Simulation summary

- a-Si₃N₄ with 4.3 NH₂/nm² and 4.3 NH/nm², etch step (*N)2SiF2 + HCl(g) → (*N)SiClF2 + *NH (HCl breaking the Si-N back bond; once the site has reacted with 1 HF), Si site with initial bond lengths Si-F 1.59, 1.61 Å and Si-N 1.73, 1.75 Å, breaking the 1.73 Å bond, 1.16 nm² cell: r2SCAN+rVV10 (remark: a proton is already shared or passed in the adsorbed state; one patch of a glass that a learned potential made; one site of one small amorphous model; the surface is metastable, as it has a lower form) zero-point vibrational energy (ZPVE) correction to the barrier height from the adsorbed state -0.01 eV, ZPE correction to E_ads (before reaction) 0.15 eV
- Si(110) with one H bonded to every outermost Si atom, etch step (*Si)(*SiH)2SiI + I(g) → (*SiH)2SiI2 + *Si• (I• breaking the Si-Si back bond), 1.25 nm² supercell: r2SCAN+rVV10 ΔE_ZPE for the barrier measured from the adsorbed state -0.02 eV
- (1̄11) crystal plane of beta-phase ZrF₄, as a surface, ligand transfer F* + AlCl2(CH3) → Cl* + AlFCl(CH3), which hands Cl to a top Zr atom (originally bonded to 6 F), 1.80 nm² supercell: r2SCAN+rVV10 ΔE_ZPE for the barrier measured from the adsorbed state -0.01 eV, ΔZPE of the transition state relative to the separated reactants 0.06 eV, zero-point energy correction to the pre-reaction adsorption energy 0.07 eV, ZPE(separated products) − ZPE(separated reactants) 0.00 eV
- SiO₂(101) in the α-cristobalite structure, with 2.4 trimethylsilyl ether (OSiMe3) groups and 2.4 OH per nm², reaction O-H* + AlMe3 → O-AlMe2* + CH4 (first ligand exchange), cell area 1.63 nm²: r2SCAN+rVV10 ZPE contribution to E_a (from the adsorbed state) -0.08 eV, ΔZPE (separated reactants → transition state) 0.01 eV, ZPE correction to E_ads (before reaction) 0.09 eV, ΔE_ZPE of reaction, separated products minus separated reactants 0.06 eV
- Ge(100)(2×1) with two Cl atoms per dimer (one on each Ge), etch step (*Ge)2(*GeCl)GeCl + HF(g) → (*Ge)2GeClF + *GeHCl (HF breaking the Ge-Ge dimer bond), cell area 1.28 nm²: r2SCAN+rVV10 zero-point vibrational energy (ZPVE) correction to the barrier height from the adsorbed state -0.06 eV
- clean (101̄0) face of ZnO in the wurtzite structure, etch step SF4(g) → F (on 2 Zn) + SF3 (on 1 O) (SF4 breaking its S-F bond), cell area 1.34 nm²: r2SCAN+rVV10 (remark: the path starts from an adduct; the saddle covers only a later part of the step) zero-point vibrational energy (ZPVE) correction to the barrier height from the adsorbed state 0.00 eV
- otherwise clean GaAs(110) surface, reaction H* + H* → H2(g) (recombinative desorption) at two bonded surface atoms (Ga-H and Bi-H), 1.35 nm² supercell: r2SCAN+rVV10 zero-point vibrational energy correction to the barrier height -0.04 eV, change in zero-point energy on reaction to the separated products -0.07 eV
- bare Si₀.₅Ge₀.₅(100) surface, buckled-dimer p(2×2) phase, etch step (*Ge)(*GeCl)(*Si)SiCl → the surface without it + SiCl2(g) (SiCl2 leaving, with its neighbour's Cl; once the site has reacted with 1 Cl2), cell area 1.22 nm²: r2SCAN+rVV10 (remark: one random arrangement of the alloy; the saddle covers only part of the step) ΔZPE‡ -0.02 eV
- Ge(001) surface with a 2×1 surface unit cell and Cl termination, reaction BH3(g) + Cl* → BH2* + HCl(g) (exchange with a surface group; the two bonds swap partners) at a surface Sn atom next to Ge, 2.56 nm² supercell: r2SCAN+rVV10 (remark: the saddle covers only part of the step) ZPE(TS) − ZPE(adsorbed state) -0.10 eV, ZPE(TS) − ZPE(separated reactants) 0.00 eV
- otherwise clean GaP(110), reaction C2H5* + H* → C2H6(g) (recombinative desorption) at two bonded surface atoms (Ga-C2H5 and P-H), 1.25 nm² cell: r2SCAN+rVV10 zero-point-energy contribution to the activation barrier -0.07 eV, change in zero-point energy on reaction to the separated products 0.05 eV
- hydroxylated α-Al₂O₃(0001) surface with 15.3 nm⁻² of bridging OH, reaction O-H* + Ti(OMe)4 → O-Ti(OMe)3* + MeOH (first ligand exchange), cell area 1.37 nm²: r2SCAN+rVV10 ZPE contribution to E_a (from the adsorbed state) -0.10 eV, ΔZPE (separated reactants → transition state) -0.08 eV, ZPE correction to E_ads (before reaction) 0.02 eV, ΔE_ZPE of reaction, separated products minus separated reactants -0.03 eV